Calculated properties

| formula | space group | system | theory | result |
|---|---|---|---|---|
| Cu3Ir2Pt | P-6m2 | under biaxial strain of +2.25% in the (0001) plane | HSE03 | near-Fermi-level density of states (DOS, window half-width ≈ 0.2 eV) 0.755 states/eV per atom; average in-plane stress (σxx + σyy)/2 (tensile > 0) 10.41 GPa |
| AlRu3 | Fm-3m | constrained to the Fe3Al lattice | DFT-LDA | near-Fermi-level density of states (DOS, window half-width ≈ 0.2 eV) 1.054 states/eV per atom; average electron speed at the Fermi level 2.125 10⁵ m/s |
| VNb3C2N2 | R-3m | - | MS-B86bl | near-Fermi-level density of states (DOS, window half-width ≈ 0.2 eV) 0.536 states/eV per atom |
| tetrapalladium sulfide | P-421c | - | r²SCAN | near-Fermi-level density of states (DOS, window half-width ≈ 0.2 eV) 0.498 states/eV per atom |